Crystal; Space group; System; Functional; Remark; Surface energy per unit area [J/m^2]; experimental value
SnIn8(110); I4/mmm; 13.6 Å film; PET-OMAD-S (machine-learned potential); -; 0.4; -
TiSi(010); Cmcm; 18.6 Å film; HSE12s; doubtful: it includes the strain energy of another functional's geometry; 2.1; -
orthorhombic MnBiO3(001); -; 5.4 Å film; PBEsol; -; 0.6; -
GaV3C(110); Cmcm; 11.3 Å film; r²SCAN; -; 3.0; -
Cu3Ba2O5(100); Cmmm; 5.9 Å film; MACE-MPA-0 (machine-learned potential); -; 0.6; -
CuNi2Co2(10-10); P-3m1; 4.3 Å film; optPBE-vdW; doubtful: it includes the strain energy of another functional's geometry; 2.5; -
Po; Pm-3m; (311) surface, 8.0 Å film; r2SCAN+D3(BJ); doubtful: it includes the strain energy of another functional's geometry; 0.4; -
ZnAl; P4/mmm; (110) surface, 6.0 Å film; r²SCAN; -; 1.1; -
Rh3V(0001); P63/mmc; 8.5 Å film; HSE12; doubtful: it includes the strain energy of another functional's geometry; 2.6; -
Al3Fe3Mn2(010); Immm; 7.9 Å film; r²SCAN; doubtful: it includes the strain energy of another functional's geometry; 2.2; -
Ta4HfC5(110); I4/m; 10.0 Å film; PBEsol; -; 2.9; -
Ni2PtSi4(11-20); R-3m; 7.3 Å film; PET-OMat-S (machine-learned potential); -; 1.4; -
AlGa2As3(010); Cc; 10.4 Å film; MACE-MPA-0 (machine-learned potential); -; 0.6; -
PdPt2Ca4(10-11); R-3m; 8.3 Å film; PBEsol; -; 0.9; -
Ag4Cu; Cmcm; (001) surface, 8.0 Å film; PET-MAD-S 1.6 (machine-learned potential); -; 1.1; -
Ni2CoSe4(001); C2/m; 15.9 Å film; r2SCAN+SOC; doubtful: it includes the strain energy of another functional's geometry; 1.0; -
4H-Ag(10-11); P63/mmc; 6.6 Å film; SCC-DFTB (tight binding); -; 1.2; Ag (Fm-3m): mean surface energy 1.14 J/m²
CuCeOS(100); P4/nmm; 7.7 Å film; MACE-MPA-0 (machine-learned potential); -; 0.8; -
Ni2PdFeMn2(110); P4mm; 5.8 Å film; PBEsol; -; 2.1; -
Zr3O(10-10); R-3c; 6.5 Å film; r2SCAN+rVV10; doubtful: it includes the strain energy of another functional's geometry; 2.1; -
Pt2Th(100); I4/mmm; 4.1 Å film; PBEsol; -; 1.7; -
KNaHg2Br6; R-3; (11-20) surface, 7.1 Å film; r2SCAN+SOC; doubtful: it includes the strain energy of another functional's geometry; 0.1; -
Rh2Ir7(11-20); P-31m; 4.7 Å film; HSE06; doubtful: it includes the strain energy of another functional's geometry; 3.1; -
AlAg2Ba(10-10); R-3m; 7.9 Å film; r2SCAN+D3(BJ); -; 1.0; -
Ti4Pd4Au3; I4/mmm; (101) surface, 9.9 Å film; LDA; doubtful: it includes the strain energy of another functional's geometry; 2.6; -
Cs2VOF5; I4mm; (100) surface, 9.3 Å film; PBEsol; -; 0.1; -
CuLa2Si(11-20); R3m; 8.4 Å film; r²SCAN; -; 1.0; -
AuTa3(110); P4/mmm; 9.5 Å film; r2SCAN+rVV10; doubtful: it includes the strain energy of another functional's geometry; 2.5; -
Co2Y2Mg3(100); Cmmm; 3.7 Å film; BLYP+SOC; doubtful: it includes the strain energy of another functional's geometry; 0.7; -
BaPt2Ga2; P4/nmm; (100) surface, 8.9 Å film; r2SCAN+D3(BJ)+SOC; -; 1.0; -
Sn2Ti2Sc2N(001); I4/mmm; 14.7 Å film; MACE-MPA-0 (machine-learned potential); -; 0.6; -
Sn4ZnCo2(10-11); R-3m; 7.2 Å film; r²SCAN; -; 0.9; -